Calculated properties

With r²SCAN, we obtain for a (010)-oriented surface of CuLaZn<sub>2</sub> (#63) (outermost layer La, subsurface 2 Zn) an outer atoms move out from slab middle (La) of -0.01 Å.
Calculations on a (100)-oriented surface of type-II clathrate Ge (outermost layer 2 Ge, subsurface 4 Ge) with r²SCAN yield an outer atoms move out from slab middle (Ge) of -0.54 Å.
With r²SCAN, we obtain for a (331)-oriented surface of Cs<sub>2</sub>H<sub>6</sub>Pt (#225) (outermost layer 2 H, subsurface Cs) an outer atoms move out from slab middle (H) of -0.12 Å.
Calculations on a (10-14)-oriented surface of As<sub>2</sub>STe<sub>2</sub> (#166) (outermost layer As, subsurface Te) with r2SCAN+rVV10 yield an outer atoms move out from slab middle (As) of -0.42 Å.
With r²SCAN, we obtain for a (001)-oriented surface of GeHfV (#129) (outermost layer Hf, subsurface Ge) an outer atoms move out from slab middle (Hf) of -0.28 Å.
With r²SCAN, we obtain for the (110) surface of W5Ge3 (I4/mcm) (ending in half a plane of Ge over W2Ge) an outer atoms move out from slab middle (Ge) of -0.06 Å.
With r²SCAN, we obtain for a (100)-oriented surface of ordered BeGeAs<sub>0.5</sub>P<sub>1.5</sub> (#5) (outermost layer half a plane of P, subsurface BeGe) an outer atoms move out from slab middle (P) of 0.01 Å.
With r²SCAN, we obtain for a (10-11)-oriented surface of Ca<sub>2</sub>O<sub>3</sub>Sr (#164) (outermost layer half a plane of Sr, subsurface O) an outer atoms move out from slab middle (Sr) of 0.23 Å.
Calculations on the (10-10) surface of BaMgAu2Zn2 (P-3m1) (ending in AuZn over BaMg) with r²SCAN yield an outer atoms move out from slab middle (Au) of -0.26 Å and an outer atoms move out from slab middle (Zn) of -0.10 Å.
Calculations on a (01-12)-oriented surface of Ba<sub>4</sub>HfO<sub>12</sub>Ru<sub>3</sub> (#166) (outermost layer BaO, subsurface BaO<sub>2</sub>) with r²SCAN yield an outer atoms move out from slab middle (O) of -0.13 Å and an outer atoms move out from slab middle (Ba) of -0.18 Å.
Calculations on a (10-11)-oriented surface of Au<sub>4</sub>Ca<sub>3</sub> (#148) (outermost layer half a plane of Au, subsurface Ca, Au and Au) with r²SCAN yield an outer atoms move out from slab middle (Au) of 0.51 Å.
Calculations on a (001)-oriented surface of Se<sub>4</sub>Sn<sub>5</sub> (#14) (outermost layer Sn, subsurface Se) with r2SCAN+rVV10 yield an outer atoms move out from slab middle (Sn) of -1.03 Å.
Calculations on a (100)-oriented surface of GeScTa (#129) (outermost layer GeScTa, subsurface GeScTa) with r²SCAN yield an outer atoms move out from slab middle (Sc) of -0.12 Å, an outer atoms move out from slab middle (Ta) of -0.06 Å and an outer atoms move out from slab middle (Ge) of -0.04 Å.
Calculations on the (10-10) surface of CaCuSb (P63/mmc) (ending in Cu (out of CuSb) over Sb (out of CuSb) and 2 Ca) with r²SCAN yield an outer atoms move out from slab middle (Cu) of -0.37 Å.
Calculations on a (011)-oriented surface of BaCuO<sub>4</sub> (#2) (outermost layer BaO, subsurface O) with r²SCAN yield an outer atoms move out from slab middle (Ba) of -0.14 Å and an outer atoms move out from slab middle (O) of 0.25 Å.
Calculations on a (001)-oriented surface of Ce<sub>2</sub>Ga<sub>10</sub>Ni (#139) (outermost layer half a plane of Ga, subsurface Ga and Ce) with r²SCAN yield an outer atoms move out from slab middle (Ga) of -0.79 Å.
Calculations on a (001)-oriented surface of C<sub>2</sub>FeSc (#129) (outermost layer ScC, subsurface C) with r²SCAN yield an outer atoms move out from slab middle (Sc) of -0.14 Å and an outer atoms move out from slab middle (C) of 0.01 Å.
With r2SCAN+rVV10, we obtain for a (001)-oriented surface of Br<sub>4</sub>KTl (#52) (outermost layer 2 Br, subsurface TlBr<sub>2</sub>) an outer atoms move out from slab middle (Br) of -0.12 Å.
Calculations on the (101) surface of BaIn4 (I4/mmm) (ending in half a plane of Ba over In) with r²SCAN yield an outer atoms move out from slab middle (Ba) of -0.41 Å.
Calculations on the (100) surface of BaPtAs (P213) (ending in Pt over Ba) with r2SCAN+rVV10 yield an outer atoms move out from slab middle (Pt) of -0.56 Å.
With r²SCAN, we obtain for a (01-12)-oriented surface of FeO<sub>12</sub>P<sub>3</sub>Ti<sub>2</sub> (#167) (outermost layer half a plane of Fe, subsurface O) an outer atoms move out from slab middle (Fe) of -0.77 Å.
Calculations on the (010) surface of Nb4V2Si5 (Ibam) (ending in half a plane of Si over NbSi) with r²SCAN yield an outer atoms move out from slab middle (Si) of -0.22 Å.
With r²SCAN, we obtain for a (100)-oriented surface of IrSZr<sub>3</sub> (#63) (outermost layer IrSZr3, subsurface IrSZr3) an outer atoms move out from slab middle (Ir) of -0.04 Å and an outer atoms move out from slab middle (S) of 0.19 Å.
With r2SCAN+rVV10, we obtain for a (100)-oriented surface of Ba<sub>5</sub>P<sub>4</sub> (#64) (outermost layer P, subsurface 2 Ba) an outer atoms move out from slab middle (P) of -0.19 Å.